Computed values

Ba2PtNi (11-20) surface [R3m, rhombohedral], 8.6 Å film / optPBE-vdW / work function: 2.78 eV
Sc4ZrRu5 [P4/mmm, tetragonal] / AM05 / electronic DOS in a window of about ±0.2 eV centered on the Fermi energy: 0.841 states/eV per atom
GaAl6PAs6 [R3m], neutral P-on-Al antisite (site 5 of 6), 42-atom cell / DD-PBE0 / computed largest energy gap near the Fermi level: 0.661 eV / computed ε(lowest unoccupied) − ε(highest occupied): 0.649 eV
Cd5STe3Se [Cm, monoclinic] / DFT (PBEsol) / formation energy: -0.34 eV/atom
V5Se2S2 (001) surface [C2/m, monoclinic], 19.3 Å film / DFT (LDA) / electronic DOS in a window of about ±0.2 eV centered on the Fermi energy: 0.849 states/eV per atom
rock-salt titanium carbide [Fm-3m, cubic], Lu substitutional on Ti (LuTi), 1 in 16 / MS-PBEl / electronic DOS in a window of about ±0.4 eV centered on the Fermi energy: 0.151 states/eV per atom
Nb7Fe6 μ phase (10-11) surface, 8.4 Å film / DFT (PBEsol) / work function: 4.19 eV
HfSeTe [P2_1/m, monoclinic], 2D sheet, 1 layer / MS-PBEl / ionization potential (IP): 4.81 eV
Ti3NbAl8 [Cm, monoclinic] / DFT (PBEsol) / formation energy: -0.42 eV/atom
Y4CoGa3 [Pmm2, orthorhombic], neutral Ga monovacancy (VGa) (site 1 of 3), 32-atom cell, from the pure elements / MACE-MPA-0 (machine-learned potential) / E_f: 2.08 eV
L11 PtCu [R-3m, rhombohedral] / EV93 / electronic DOS in a window of about ±0.4 eV centered on the Fermi energy: 0.529 states/eV per atom
HfZrNb2Sn2 [I4mm, tetragonal], Al substitutional on Sn (AlSn) (next to 4 Hf, 4 Nb and 1 Zr), 1 in 10 / hybrid DFT (HSE06) / electronic DOS in a window of about ±0.4 eV centered on the Fermi energy: 0.479 states/eV per atom